Calculated properties

According to PET-OMat-S (machine-learned potential), tetragonal TaPdZn₂ (space group No. 123) has a stiffness matrix element C44 of 91.38 GPa, a Hill-averaged Poisson ratio of 0.346, a speed of sound (longitudinal, polycrystalline) of 4.315 km s⁻¹, an aggregate shear-wave velocity V_S of 2.094 km s⁻¹ and a θ_D from the mean sound velocity of 282.1 K.

According to PET-MAD-S 1.6 (machine-learned potential), tetragonal NbSiC (space group No. 129) has a stiffness matrix element C44 of 19.88 GPa and a Hill-averaged Poisson ratio of 0.358.

At the SevenNet-0 (machine-learned potential) level, Y2ZnGeO6 (space group R3) shows a stiffness matrix element C44 of 48.32 GPa, a Hill-averaged Poisson ratio of 0.303, a speed of sound (longitudinal, polycrystalline) of 5.668 km s⁻¹, an aggregate shear-wave velocity V_S of 3.014 km s⁻¹ and a θ_D from the mean sound velocity of 438.7 K.

According to PET-OMAD-S (machine-learned potential), AgNa2YCl6 (space group R3) has a stiffness matrix element C44 of 7.41 GPa, a Hill-averaged Poisson ratio of 0.381, a speed of sound (longitudinal, polycrystalline) of 3.534 km s⁻¹, an aggregate shear-wave velocity V_S of 1.550 km s⁻¹ and a θ_D from the mean sound velocity of 178.1 K.

At the GGA-PBEsol level, rhombohedral SbInTe₂ (space group No. 166) shows a stiffness matrix element C44 of 42.87 GPa, a Hill-averaged Poisson ratio of 0.264, a speed of sound (longitudinal, polycrystalline) of 3.270 km s⁻¹, an aggregate shear-wave velocity V_S of 1.853 km s⁻¹ and a θ_D from the mean sound velocity of 195.7 K.

At the PET-MAD-S 1.6 (machine-learned potential) level, In2Al3PAs4 (space group I-4m2) shows a stiffness matrix element C44 of 45.60 GPa, a Hill-averaged Poisson ratio of 0.274, an empirically predicted hardness H_V of 5.275 GPa, a speed of sound (longitudinal, polycrystalline) of 5.072 km s⁻¹, an aggregate shear-wave velocity V_S of 2.832 km s⁻¹ and a θ_D from the mean sound velocity of 323.4 K.

At the PET-OMat-S (machine-learned potential) level, TiMoN2 (space group P312) shows a stiffness matrix element C44 of 212.7 GPa, a Hill-averaged Poisson ratio of 0.247, a speed of sound (longitudinal, polycrystalline) of 8.671 km s⁻¹, an aggregate shear-wave velocity V_S of 5.028 km s⁻¹ and a θ_D from the mean sound velocity of 773.4 K.

According to SevenNet-l3i5+D3(BJ) (machine-learned potential), trigonal SrSiSO₆ (space group No. 149) has a stiffness matrix element C44 of 51.74 GPa, a Hill-averaged Poisson ratio of 0.278, a speed of sound (longitudinal, polycrystalline) of 7.549 km s⁻¹, an aggregate shear-wave velocity V_S of 4.188 km s⁻¹ and a θ_D from the mean sound velocity of 622.3 K.

At the GGA-PBEsol level, cubic Cs₂LaAgBr₆ (space group No. 225) shows a stiffness matrix element C44 of 5.91 GPa, a Hill-averaged Poisson ratio of 0.361, a speed of sound (longitudinal, polycrystalline) of 2.776 km s⁻¹, an aggregate shear-wave velocity V_S of 1.295 km s⁻¹ and a θ_D from the mean sound velocity of 131.0 K.

At the SevenNet-l3i5+D3(BJ) (machine-learned potential) level, rhombohedral Ga₇P₅As₂ (space group No. 160) shows a stiffness matrix element C44 of 30.89 GPa, a Hill-averaged Poisson ratio of 0.292, an empirically predicted hardness H_V of 5.386 GPa, a speed of sound (longitudinal, polycrystalline) of 5.185 km s⁻¹, an aggregate shear-wave velocity V_S of 2.812 km s⁻¹ and a θ_D from the mean sound velocity of 339.4 K.

According to PET-OMAD-S (machine-learned potential), rhombohedral CdAl₄N₄Te (space group No. 160) has a stiffness matrix element C44 of 0.56 GPa and a Hill-averaged Poisson ratio of 0.375.

According to PET-OMAD-S (machine-learned potential), trigonal SrPtWO₆ (space group No. 149) has a stiffness matrix element C44 of 38.19 GPa, a Hill-averaged Poisson ratio of 0.338, a speed of sound (longitudinal, polycrystalline) of 4.533 km s⁻¹, an aggregate shear-wave velocity V_S of 2.244 km s⁻¹ and a θ_D from the mean sound velocity of 311.1 K.